{"formula": "the gas-phase dissociative ionization e⁻ + SiH3(tBu) → SiH3 + tBu⁺ + 2 e⁻", "xc": "ωB97M-V//ωB97X-D3(BJ)", "remark": "not checked against measurements", "thermochemical onset at 0 K [eV]": 9.99}
{"formula": "single tungsten atom supported on bare α-Al₂O₃(0001)", "xc": "r2SCAN+rVV10", "nearest-neighbour distance to O at the saddle point for the most facile hop [Å]": 2.12, "saddle-point height over the outermost atom of the clean surface, lowest-energy hopping path [Å]": 1.65, "Bader charge at the transition state of the lowest-barrier hop [e]": 0.15, "adatom local spin magnetic moment, magnitude, by Hirshfeld analysis at the saddle of the minimum-barrier hop [μB]": 3.60}
{"formula": "the reaction CH3C(O)CHC(CH2)O* → CH3CCHC(CH2)O* + O* on Al-terminated θ-CuAl2(001)", "xc": "rev-vdW-DF2", "remark": "this method missed its lab check", "reaction barrier measured from the adsorbed reactant [eV]": 0.25}
{"formula": "K/Ta co-substituted Sr₂TiO₄ (Ruddlesden-Popper phase, 1 K replacing Sr and 1 Ta replacing Ti in 4 f.u.)", "case": "lowest arrangement found, stress-free, space group Pmm2, the ideal Ruddlesden-Popper cell's axes a ≤ b, single domain at 0 K and fixed strain", "xc": "r2SCAN+rVV10 with PBEsol's Born charges and ε∞", "remark": "this method missed its lab check", "avg. static dielectric constant κ": 59.1, "εa(0)": 80.4, "zero-frequency dielectric constant for E ∥ b": 80.4, "static dielectric tensor component εcc": 16.6}
{"formula": "SiO₂(101) (α-cristobalite, 4.9 single silanols/nm²)", "case": "band of the Si-O stretch of O bonded to Hf and Si (mixed with the Hf-O stretch of O bonded to Hf and Si; one mode per cell) at the reacting site after the step O-HfCl3* + H2O → O-HfCl2(OH)* + HCl (earlier: HfCl4 binds at O-H and loses Cl as HCl), 1.6 nm² cell", "xc": "r2SCAN+rVV10", "remark": "such values missed their lab check in r2SCAN+rVV10; the product may have lower forms", "band position (harmonic approximation) [cm-1]": 1016, "harmonic freq. (deuterated, H → D) [cm-1]": 1024}
{"formula": "diffusion of the Si vacancy along the coincidence interface of tetragonal MoSi2(110) with N-terminated WC-type TaN(0001)", "case": "matched at 4:9 surface cells, rotated by 0.1°, TaN strained by 2.8% and 2.5%", "xc": "DFT-r2SCAN", "remark": "this method missed its lab check; an idealized interface", "E_seg relative to the same defect in bulk MoSi₂ (negative = bound) [eV]": -1.64}
{"formula": "elementary step MoHBr₃* + * → MoBr₃* + H* on Mo(110)", "xc": "RPBE//rev-vdW-DF2", "remark": "the path may rise further; only an estimate, as no saddle converged; a reactant or product has no intact minimum; further bonds break past the saddle", "reaction barrier measured from the adsorbed reactant [eV]": 0.03}
{"formula": "Tm-doped m-ZrO₂ (P21/c), 12.5 cat% Tm, with 3.12% compensating O vacancies", "case": "stress-free, one quasi-random Zr28Tm4O62 cell", "xc": "r2SCAN+rVV10", "⟨Z*⟩ of Tm [e]": 3.87, "⟨Z*⟩ of Zr [e]": 5.21, "⟨Z*⟩ of O [e]": -2.60}
{"formula": "BF₃(ads) on Ir(111)", "xc": "detailed balance with unit sticking on rev-vdW-DF2", "remark": "this method missed its lab check on binding energies", "log10 of the desorption rate constant in s⁻¹ at 200 °C": 12.8, "log10 of the desorption rate constant in s⁻¹ at 300 °C": 13.0, "log10 of the desorption rate constant in s⁻¹ at 400 °C": 13.1}
{"formula": "amorphous In-Ga-Zn oxide (In:Ga:Zn = 5:1:6)", "case": "In atom (bonded to 7 O; 3.91 Å from the defect) at an O vacancy holding one H (charge +1; as H on metal; the missing O was bonded to 1 In and 3 Zn; nearest metals Zn at 1.8 Å, In at 2.1 Å, Zn at 2.4 Å, Zn at 2.4 Å and In at 3.6 Å)", "xc": "LAK on r2SCAN geometries", "remark": "such values missed their lab check, which had only other elements; a learned potential made the glass", "¹¹⁵In quadrupolar coupling constant C_Q [MHz]": 208}
{"formula": "PH₂(ads) → PH(ads) + H(ads) on RhAl(110) with mixed Al/Rh termination", "xc": "optB88-vdW//rev-vdW-DF2", "remark": "not checked against measurements", "reaction energy with each species adsorbed separately [eV]": 0.06}
{"formula": "dissociation of adsorbed CH₃I into CH₃* and I* on Al-terminated Al₃Ti(110)", "xc": "harmonic transition-state theory on RPBE//rev-vdW-DF2", "log10 of the forward rate coefficient in s⁻¹ at 200 °C": 5.4, "log10 of the forward rate coefficient in s⁻¹ at 300 °C": 6.6, "log10 of the forward rate coefficient in s⁻¹ at 400 °C": 7.5, "base-10 logarithm of the per-site reverse rate constant in s⁻¹ at 300 °C and unit coverages": -4.6, "log10 of the reaction probability per gas-surface collision at 300 °C": -8.5}
{"formula": "reaction NbCp(CO)4* → Nb(cyclo[CCHCHCHCH])(CO)4* + H* on Si-terminated NbSi2(10-12) precovered with 15.6 Nb per nm²", "case": "2.05 nm² cell", "xc": "harmonic transition-state theory on RPBE//rev-vdW-DF2", "remark": "the surface itself rearranges; it may split as it lands; the barrier may be too high, as the path starts above the reactants' lowest state; may be too fast, as any rise to the separated fragments isn't counted", "log10 of the forward rate coefficient in s⁻¹ at 200 °C": -9.9, "log10 of the forward rate coefficient in s⁻¹ at 300 °C": -5.8, "log10 of the forward rate coefficient in s⁻¹ at 400 °C": -2.9}
{"formula": "aqueous-phase complex formation equilibrium [Ir(H₂O)₆]³⁺ + NO₃⁻ ⇄ [Ir(NO₃)(H₂O)₅]²⁺ + H₂O", "case": "ligand, in any protonation state: nitrate", "xc": "DLPNO-CCSD(T)/CBS//B3LYP-D4 plus ωB97M-V/SMD solvation with no outer waters", "remark": "the same calculation in ωB97M-V/SMD missed its lab check; the method's mean absolute error on like measurements is 9.5 log units", "decadic logarithm of the complexation constant at 25 °C": 7.9}
{"formula": "gaseous MoCl4(OMe)⁻", "case": "triplet, anion of: tetrachloro(methoxo)molybdenum", "xc": "ωB97X-D3(BJ)", "maximum Cl-Mo-O angle [°]": 118}
{"formula": "amorphous oxide with a metal composition of In:Ga:Zn = 10:1:1", "case": "In atom (neighbours O at 2.10, 2.14, 2.18 and 2.27 Å; H at 1.90 Å; nearest metal In at 3.27 Å; 1.9 Å from the defect) at an O vacancy holding one H (charge +1; as H on metal; the missing O was bonded to 3 In; nearest metals In at 2.1 Å, In at 2.2 Å, In at 2.3 Å, In at 3.5 Å and In at 3.8 Å)", "xc": "r2SCAN ΔSCF", "remark": "not checked against measurements; a learned potential made the glass; without the cell's charged background, about 0.2 eV higher per unit of positive charge", "In 3d XPS binding energy shift vs. the mean over In atoms in the defect-free film [eV]": 0.45}
{"formula": "β-Si₃N₄", "sg": "P6₃/m", "case": "Os substitutional on Si, net spin 2 μB at charge -4 and 1 μB at charge -5, in a metastable form at charge -4", "xc": "HISS", "remark": "one charge is never the lowest (negative U); an unsure charge correction; from an extrapolated curve; such barriers missed their lab check, and real ones can be far lower", "classical electron-capture energy barrier from the crossing of the configuration-coordinate curves, initial charge -4 [eV]": 0.35}
{"formula": "bixbyite In₂O₃", "sg": "Ia3̄", "case": "As substitutional on In, S6-symmetric In site, charge +2, no free-carrier scattering, 1e20 defects/cm³", "xc": "PBEsol (partly with r2SCAN force constants) + T-matrix and Boltzmann transport", "remark": "the same calculation in r2SCAN missed its lab check on dopants that give free carriers; the defect's scattering is probably a little low", "average phonon-defect scattering rate at 0.5 THz [ns⁻¹]": 0.015, "average phonon-defect scattering rate at 1 THz [ns⁻¹]": 0.24, "average phonon-defect scattering rate at 1.5 THz [ns⁻¹]": 1.3, "average phonon-defect scattering rate at 2 THz [ns⁻¹]": 4.4, "average phonon-defect scattering rate at 3 THz [ns⁻¹]": 42, "average phonon-defect scattering rate at 4 THz [ns⁻¹]": 79}
{"formula": "bare Cu(111)", "case": "C atom (bonded to H, 2 C and Co; one of 5 alike) of intact adsorbed CoCp(CO)2, coverage 1.14 per nm²", "xc": "PBEsol ΔSCF on r2SCAN+rVV10 geometries", "remark": "its lab check passed, but had no case like this", "binding energy Eb of the carbon 1s level with respect to the Fermi energy after calibration to one experimental line [eV]": 284.49}
{"formula": "Cl-covered Si(001)-2×1 with rebonded SB steps", "case": "reaction SiH4(g) + Cl* → H* + SiH3Cl(g) (exchange with a surface group; the two bonds swap partners) at a surface Si atom that is rebonded to a step, 4.73 nm² cell", "xc": "rev-vdW-DF2//r2SCAN+rVV10", "remark": "not checked against measurements", "binding energy before reaction (negative if bound) [eV]": -0.24, "energy of the separated products relative to the separated reactants [eV]": 0.02, "reaction energy excluding product desorption (separated reactants to adsorbed products) [eV]": -0.02, "energy of desorption of the gaseous product [eV]": 0.04}
{"formula": "Si• with Ge, O and Si back bonds near the interface of HfO₂/SiO₂ on Si₀.₇₅Ge₀.₂₅(001) coherently strained to Si", "case": "0.6 Å into the Si0.75Ge0.25 from interface 1, the upper (001) face of Si0.75Ge0.25 against SiO2, total charge 0, reaction: Si• + HCl → Si-Cl + H", "xc": "DFT-r2SCAN", "remark": "one path at one site in one model; the released atom ends up bonded, not free; an end point may not be fully relaxed; not checked against measurements", "ΔE(∞), reactants and products each at infinite separation [eV]": 0.65}
{"formula": "amorphous InGaZnO₄ quenched at 3 K/ps", "case": "In atom (with a share of the trapped electrons; neighbours O at 2.16, 2.22, 2.24, 2.27 and 2.36 Å; nearest metal Ga at 2.76 Å; 4.39 Å from the defect) at interstitial H (charge -1; as a hydroxyl; nearest metals Zn at 2.3 Å, Zn at 2.5 Å, In at 2.6 Å, In at 2.6 Å and Ga at 3.0 Å)", "xc": "LAK on r2SCAN geometries", "remark": "such values missed their lab check, which had only other elements; a learned potential made the glass; it may ionize in a larger cell; metals trap two of the electrons, and in HSE06 such forms are almost never as stable as charge +1", "¹¹⁵In quadrupolar coupling constant C_Q [MHz]": 137, "EFG tensor asymmetry": 0.77}
{"formula": "the gas-phase reaction Rh(Me-amd)3 + H2 → RhH(Me-amd)2 + HMe-amd", "case": "Me-amd: N,N'-dimethylacetamidinato", "xc": "ωB97M(2)//PBE0-D3(BJ)", "remark": "not checked against measurements; oxidative addition wasn't searched", "ΔH‡ (298 K), one step, relative to separated reactants [kJ mol⁻¹]": 93.3}
{"formula": "wurtzite GaN with Li on 4.17% of the cation sites and Si on 8.33% of the cation sites", "case": "stress-free, one quasi-random Ga42Si4Li2N48 cell", "xc": "DFT-PBEsol", "remark": "not checked against measurements", "piezoelectrically stiffened longitudinal sound velocity along the c axis [km/s]": 8.10}